amorphous multicomponent oxide with In, Ga and Zn cations in a mole ratio of 3:2:1, In atom (with a share of the trapped electrons; neighbours O at 2.11, 2.14, 2.28 and 2.57 Å; nearest metal In at 2.87 Å; 2.08 Å from the defect) at an O vacancy (charge 0; the missing O was bonded to 2 In and 2 Ga; nearest metals In at 2.1 Å, In at 2.1 Å, Ga at 2.1 Å, Ga at 2.4 Å and In at 3.5 Å); DFT-r2SCAN (remark: not checked against measurements; a learned potential made the glass; with the core hole its sign may differ); initial-state In 1s binding-energy shift (relative to its element's mean in the defect-free film): 0.20 eV; initial-state In 1s binding-energy shift (relative to the same atom without the defect): 0.23 eV
intermediate in the aqueous cleavage of the Si-O bond of SiF2-O in the ring SiF2O(SiH2O)2 (a cluster model of strained SiO2) by HF, 3 further explicit waters, etchant at 1 mol/L, associative path; at this point: adduct; ωB97M-V/SMD//B3LYP-D4; Si-O Wiberg bond order (bond to the leaving group): 0.63; intrinsic atomic orbital charge on the central Si: 2.00 e; intrinsic atomic orbital charge on the leaving O: -1.01 e
clean TiN(100), reaction Mo(C6H6)2 → C12H11Mo* + H* (by C-H scission, on the surface's metal atoms) at a full inhibitor layer of butanethiol (bound by BuSH → C4H9S* + ½ H2; 5.6 per nm²), less one molecule per cell,, simulation cell cross-section 1.78 nm²; r2SCAN+rVV10 (remark: not checked against measurements; a spectator ligand has slipped on or left its metal; a structure isn't fully relaxed; other bonds change too; the inhibitors move aside, over an unknown barrier; the reference layer relaxed to a lower form); reaction energy (from the separated reactants to the adsorbed products): 2.88 eV
electron-impact dissociative attachment of SiH3(NiPr2) gas forming SiH2(NiPr2) and H⁻; ωB97M-V//ωB97X-D3(BJ) (remark: not checked against measurements); thermochemical threshold energy at 0 K: 3.03 eV
monoclinic zirconium(IV) oxide [P21/c], mercury replacing zirconium, total magnetic moment 0 μB for q = 0 and 1 μB for q = -1, metastable configuration at q = -1; DFT-HSE06 (remark: one charge is never the lowest (negative U)); mass-weighted displacement ΔQ between the charge states (0/-1): 7.31 amu^½ Å; largest displacement of an atom between the charge states (0/-1): 0.47 Å
non-crystalline InGaZnO4, Ga atom (bonded to 5 O; 3.39 Å from the defect) at an O vacancy holding two H (charge 0; as two H on metals; the missing O was bonded to 1 In, 1 Ga and 1 Zn; nearest metals Ga at 1.9 Å, Zn at 2.3 Å, In at 2.5 Å, Ga at 2.8 Å and Ga at 3.1 Å); LAK on r2SCAN geometries (remark: such values missed their lab check; a learned potential made the glass; includes a lasting rearrangement of the glass); quadrupole coupling C_Q of ⁷¹Ga: -18.2 MHz
GaN(0001), with three F for every four top Ga atoms, reaction Ga* + F* + Hacac(g) → Ga(acac)* + HF(g) at a top Ga atom (originally bonded to 3 N and 3 F), 1.40 nm² cell; HSE06-D3(BJ)//r2SCAN+rVV10 (remark: not checked against measurements; the polar slab has an unscreened field); reaction energy of the ligand's uptake: -1.86 eV
(100) HfF4 with one additional HfF4 unit, reaction Hf(hfac)4* → Hf(hfac)4(g) at the added Hf atom (originally bonded to 6 F), 1.52 nm^2 surface supercell; ωB97M-V//r2SCAN+rVV10 (remark: not checked against measurements; crowded by its periodic images); desorption energy of the etch product: 2.15 eV